La2CuZn in P4/mmm by DFT-r2SCAN → EFG tensor eigenvalue Vzz for La 0.67 ×10²¹ V/m², η of the EFG at La 0.63, absolute value of eQV_zz/h at the lanthanum nucleus 3.36 MHz, highest La NQR frequency 0.690 MHz, EFG tensor eigenvalue Vzz for Cu 0.41 ×10²¹ V/m², η of the EFG at Cu 0.00
strontium nickel protactinium oxide (Sr₂NiPaO₆) in C2/m by r2SCAN+U → EFG tensor eigenvalue Vzz for Sr -2.96 ×10²¹ V/m², η of the EFG at Sr 0.82, absolute value of eQV_zz/h at the strontium nucleus 21.9 MHz, highest Sr NQR frequency 3.44 MHz, EFG tensor eigenvalue Vzz for Ni -2.73 ×10²¹ V/m², η of the EFG at Ni 0.03
tungsten difluoride dioxide in Cc by r2SCAN+rVV10 → EFG tensor eigenvalue Vzz for W 11.4 ×10²¹ V/m², η of the EFG at W 0.18
rubidium lithium bismuth chloride (Rb₂LiBiCl₆) in Fm-3m by r2SCAN+rVV10 → EFG tensor eigenvalue Vzz for Rb 0.00 ×10²¹ V/m², EFG tensor eigenvalue Vzz for Li 0.00 ×10²¹ V/m², EFG tensor eigenvalue Vzz for Bi 0.00 ×10²¹ V/m², EFG tensor eigenvalue Vzz for Cl 9.18 ×10²¹ V/m², η of the EFG at Cl 0.00, absolute value of eQV_zz/h at the chlorine nucleus 18.1 MHz
HfCuZn intermetallic in Immm by DFT-r2SCAN → EFG tensor eigenvalue Vzz for Hf -10.5 ×10²¹ V/m², η of the EFG at Hf 0.02, absolute value of eQV_zz/h at the hafnium nucleus 852 MHz, highest Hf NQR frequency 183 MHz, EFG tensor eigenvalue Vzz for Cu 5.68 ×10²¹ V/m², η of the EFG at Cu 0.10
magnesium indium niobium oxide (Mg₂InNbO₆) in R3 by DFT-r2SCAN → EFG tensor eigenvalue Vzz for In 7.03 ×10²¹ V/m², η of the EFG at In 0.00, absolute value of eQV_zz/h at the indium nucleus 131 MHz, highest In NQR frequency 21.9 MHz, EFG tensor eigenvalue Vzz for Nb 4.24 ×10²¹ V/m², η of the EFG at Nb 0.00
yttrium iridium aluminum silicide (Y₂Ir₄AlSi₃) in P-4m2 by DFT-r2SCAN → EFG tensor eigenvalue Vzz for Y 4.15 ×10²¹ V/m², η of the EFG at Y 0.22, EFG tensor eigenvalue Vzz for Al -0.89 ×10²¹ V/m², η of the EFG at Al 0.00, absolute value of eQV_zz/h at the aluminum nucleus 3.15 MHz, highest Al NQR frequency 0.944 MHz
iron aluminum germanide (Fe₄Al₃Ge) in P4/mmm by DFT-r2SCAN → EFG tensor eigenvalue Vzz for Ge -1.05 ×10²¹ V/m², η of the EFG at Ge 0.84, absolute value of eQV_zz/h at the germanium nucleus 4.97 MHz, highest Ge NQR frequency 0.779 MHz
BaAuP in Cmcm by r2SCAN+rVV10 → EFG tensor eigenvalue Vzz for Ba -13.4 ×10²¹ V/m², η of the EFG at Ba 0.64, absolute value of eQV_zz/h at the barium nucleus 76.7 MHz, highest Ba NQR frequency 40.9 MHz, EFG tensor eigenvalue Vzz for P -5.33 ×10²¹ V/m², η of the EFG at P 0.11
lanthanum aluminum silicide (La₁₂AlSi₅) in Immm by DFT-r2SCAN → EFG tensor eigenvalue Vzz for Al -1.48 ×10²¹ V/m², η of the EFG at Al 0.82, absolute value of eQV_zz/h at the aluminum nucleus 5.24 MHz, highest Al NQR frequency 1.43 MHz
scandium tin carbide (Sc₆Sn₂C) in Fm-3m by DFT-r2SCAN → EFG tensor eigenvalue Vzz for Sc -7.02 ×10²¹ V/m², η of the EFG at Sc 0.00, absolute value of eQV_zz/h at the scandium nucleus 37.4 MHz, highest Sc NQR frequency 8.00 MHz, EFG tensor eigenvalue Vzz for Sn 0.00 ×10²¹ V/m², EFG tensor eigenvalue Vzz for C 0.00 ×10²¹ V/m²
titanium vanadium nitride (Ti₅VN₃) in Cmmm by DFT-r2SCAN → EFG tensor eigenvalue Vzz for V 2.56 ×10²¹ V/m², η of the EFG at V 0.32, absolute value of eQV_zz/h at the vanadium nucleus 3.22 MHz, highest V NQR frequency 0.683 MHz